compound, system, method, remark, result
elementary step Ru(CO)₄* → Ru(CO)₃* + CO* over the Al termination of RuAl(100) covered by an additional 14.9 Al atoms per nm², surface cell area 1.07 nm², harmonic transition-state theory on RPBE//rev-vdW-DF2, "the layer is metastable; may be too fast, as any rise to the separated fragments isn't counted", log10 of the forward rate constant in s⁻¹ at 200 °C 12.7; log10 of the forward rate constant in s⁻¹ at 300 °C 12.7; log10 of the forward rate constant in s⁻¹ at 400 °C 12.7; base-10 logarithm of the reactive sticking coefficient at 300 °C 0.0
clean InAs(110), "neutral P atom on As's site, 1.57 nm² cell", rev-vdW-DF2//r2SCAN+rVV10, r2SCAN+rVV10 missed its lab check, "ΔE_seg from layer 6 to the surface layer, negative when the atom prefers the surface layer 0.21 eV; segregation energy from the 6th to the 2nd atomic layer, negative if favorable 0.01 eV; segregation energy from the sixth atomic layer to the third atomic layer, negative if favourable 0.03 eV; ΔE_seg (L6 → L4), <0 favourable 0.00 eV"